Simulation summary

Q: What does HSE06 give for orthorhombic Sc3Y2N5 in Immm, No. 71?
A: The calculated band gap is 0.9 eV.